When Ag2Pd4Al intermetallic (space group P1) is calculated with EAM (force field), the polycrystalline transverse sound velocity is 1.959 km/s and the Debye temperature from elastic wave velocities is 263.8 K.
When Np2NSb (11-20) (space group R-3m) (8.3 Å thin film) is calculated with DFT-LDA, the mean density of states in a window of roughly ±0.2 eV centred on EF is 3.056 states/eV per atom and the spin polarization near the Fermi level is 76.60 %.
When a (001)-oriented surface of strontium calcium telluride (SrCa2Te3) (space group Immm) (20.4 Å thin film) is calculated with vdW-DF3-opt2, the surface formation energy is 0.80 J/m².
When AlGaGe2S6 (space group P312) is calculated with BEEF-vdW, the me* is 0.24 m_e.
We ran HSE06 hybrid DFT on V3CrMoAl intermetallic (space group I4/mmm) and found that its mean density of states in a window of roughly ±0.4 eV centred on EF is 0.492 states/eV per atom and its mixing energy relative to V3Cr2Al and V3Mo2Al in the P4/mmm structure is 26.32 meV/atom.
When TlHfSe2Cl (100) (space group P21/m) (8.2 Å thin film) is calculated with r2SCAN meta-GGA, the calculated band-gap energy is 1.94 eV.
When a (010)-oriented surface of nickel germanide (Ni5Ge) (space group Cmmm) (20.7 Å thin film) is calculated with HISS (remark: doubtful: the cells may be in different spin or electronic states, so their differences needn't come from the stated change), the workfunction is 4.35 eV.
We ran DFT (PBEsol) on neutral In_Ir in SrIr2In9 intermetallic (space group P6/mmm) (36-atom supercell) and found that its mean density of states in a window of roughly ±0.4 eV centred on EF is 0.356 states/eV per atom.
When a (10-10)-oriented surface of Sc3Rh2PdGa3 intermetallic (space group P-62m) (12.4 Å thin film) is calculated with optB88-vdW (remark: doubtful), the mean density of states in a window of roughly ±0.2 eV centred on EF is 0.729 states/eV per atom.
We ran HISS+SOC on In2Ga3P4As (010) (space group Cm) (8.0 Å thin film) and found that its calculated minimum direct band gap is 2.349 eV.
When sodium bismuth zirconium sulfide (Na3Bi3ZrS8) (space group R-3m) is calculated with MACE-MPA-0 (machine-learned potential), the Voigt–Reuss–Hill shear modulus is 21.93 GPa, the aggregate Young's modulus Y (VRH) is 54.73 GPa, the elastic constant C11 is 83.10 GPa, the elastic constant C12 is 23.79 GPa, the elastic constant C13 is 19.01 GPa and the elastic constant C33 is 48.17 GPa.
We ran DFT (PBEsol) on Cu3AgPb2Te6 (space group P1) and found that its mean nearest-neighbour (NN) distance of silver for a coordination number of 4 is 2.724 Å.
When neutral Al_Zr in Sc2ZrAl6 intermetallic (space group P6/mmm) (supercell size: 54 atoms, reference: pure elements) is calculated with r2SCAN+D3(BJ), the formation enthalpy is 1.77 eV.
We ran HSE06 hybrid DFT on Au4Sn3Sb (space group Pmm2) and found that its calculated band-gap energy is 0.00 eV.
We ran HSE06 hybrid DFT on Ba3AlInO6 (space group Cmcm) and found that its calculated band-gap energy is 2.61 eV.
When titanium silicide (Ti3Si) (space group Pm-3n) is calculated with DFT (PBEsol), the E_f is -0.50 eV atom⁻¹.
When lanthanum tin oxide (La6Sn3O2) (space group I4/mmm) is calculated with DFT (PBEsol), the elastic constant C33 is 117.8 GPa, the elastic constant C44 is 27.34 GPa, the ν_VRH is 0.294, the aggregate compressional wave velocity VP is 3.982 km/s, the polycrystalline transverse sound velocity is 2.150 km/s and the Debye temperature from elastic wave velocities is 235.0 K.
We ran HSE06 hybrid DFT on neutral Va_Cu in Au4Cu intermetallic (space group C2/m) (30-atom supercell) and found that its mean density of states in a window of roughly ±0.4 eV centred on EF is 0.234 states/eV per atom.
We ran r2SCAN+rVV10 on a (10-10)-oriented surface of lanthanum iron aluminum silicide (La3FeAl3Si2) (space group P-62m) (18.3 Å thin film) and found that its mean density of states in a window of roughly ±0.2 eV centred on EF is 0.447 states/eV per atom.
We ran r2SCAN+SOC on SnSi3C (space group R3m) and found that its mean density of states in a window of roughly ±0.2 eV centred on EF is 0.123 states/eV per atom.
When neutral Li_i in Ta2Pt2Se5Te3 (space group P3m1) (36-atom supercell) is calculated with SOGGA, the mean density of states in a window of roughly ±0.4 eV centred on EF is 0.408 states/eV per atom.
We ran r2SCAN meta-GGA on Mg_Ba (next to 8 Ba, 4 Ca and 2 Sr) in Ba2SrCa intermetallic (space group P4mm) (substitution level 1/16) and found that its unit-cell parameter a is 4.909 Å, its lattice constant c is 9.226 Å, its mean distance between the dopant and its 14 nearest neighbours is 4.341 Å and its ΔV/V (per-atom volumes) is -2.866 %.
We ran r2SCAN+D3(BJ) on neutral Va_Ta in Ti3TaSn2 intermetallic (space group P-3m1) (54-atom supercell) and found that its mean density of states in a window of roughly ±0.4 eV centred on EF is 0.745 states/eV per atom.
We ran HSE06 hybrid DFT on a neutral P vacancy in σ-Ni2P2O7 (space group P21/c) (44-atom cell) (remark: not the ground state; doubtful) and found that its calculated largest eigenvalue gap in the neighborhood of the Fermi level is 1.018 eV.
When Ag2AuSn intermetallic (space group Cmcm) is calculated with r2SCAN meta-GGA, the mean density of states in a window of roughly ±0.4 eV centred on EF is 0.309 states/eV per atom.
When a (10-11)-oriented surface of InAu3Sn3 intermetallic (space group R-3) (13.1 Å thin film) is calculated with DFT (PBEsol), the surface formation energy is 0.46 J/m².
We ran DFT-LDA on a (001)-oriented surface of pentamagnesium digallide (Mg5Ga2) (space group C2/c) (6.8 Å thin film) (remark: doubtful: it includes the strain energy of another functional's geometry) and found that its surface formation energy is 0.91 J/m².
We ran DFT (PBEsol) on neutral Sn_Sc in Sc3Cu4Sn2 intermetallic (space group P31m) (supercell size: 27 atoms, reference: pure elements) and found that its formation enthalpy is 1.91 eV.
When a (110)-oriented surface of Nb5W3 intermetallic (space group P4/mmm) (4.5 Å thin film) is calculated with r2SCAN meta-GGA, the workfunction is 4.49 eV.
We ran MN15 on Mg3SnSTeSe2 (space group Cm) and found that its calculated band-gap energy is 2.60 eV.
When HfPtAl intermetallic (space group P-62m) is calculated with MS2, the E_f is -1.04 eV atom⁻¹.
We ran HSE06 hybrid DFT on LaBrI2 (001) (space group P21/m) (22.5 Å thin film) and found that its calculated minimum direct band gap is 3.624 eV.